PET-OMat-S (machine-learned potential) run on monoclinic Co1 Ge1 Ni7 Si3 [Pm, No. 6] finished: min. optical phonon freq. at Γ (imag. as negative) = 103.9 cm-1
PBE run on MnFeNi6 [P4/mmm], +1.6% uniaxial strain along [001], other dimensions held finished: density of states within about 0.2 eV of the Fermi energy = 0.743 states/eV per atom, spin polarisation near the Fermi level = -41.04 %, highest spin magnetic moment among all atomic sites = 3.403 μB, elastic strain energy = 2.309 meV per atom, σ (uniaxial, tension positive) = 4.099 GPa
MEAM (force field) run on N1 Ti1, +2.4% biaxial strain parallel to (111) finished: elastic strain energy = 19.78 meV per atom, ⟨σ∥⟩ (tension positive) = 13.21 GPa
r²SCAN run on trigonal Al3 B3 N5 P1 [P3m1, No. 156] finished: ρ = 3.109 g/cc, average nearest-neighbour interatomic distance = 1.703 angstrom, a = 2.775 angstrom, unit-cell parameter c = 17.16 angstrom, mean first-shell distance ⟨R⟩ for the B site = 1.659 angstrom
PBEsol run on trigonal Al1 Cu2 Ga1 O4 [P-3m1, No. 164] finished: shear modulus (VRH average) = 70.65 GPa, Hill-averaged Young's modulus = 186.7 GPa, elastic modulus C11 = 267.9 GPa, elastic modulus C12 = 82.52 GPa, elastic modulus C13 = 102.5 GPa
MACE-MPA-0 (machine-learned potential) run on orthorhombic Pb2 Se2 Te1 Zn1 [Immm, No. 71] finished: ΔHf = -0.39 eV/atom
PBE run on orthorhombic O1 Se1 Ta1 [Pmn2_1, No. 31] finished: density of states within about 0.2 eV of the Fermi energy = 0.527 states/eV per atom
PBE+D3(BJ) run on monoclinic As2 S1 Te2 [C2/m, No. 12], -1.2% biaxial strain parallel to (100) finished: average volume per atom = 24.2 A^3/atom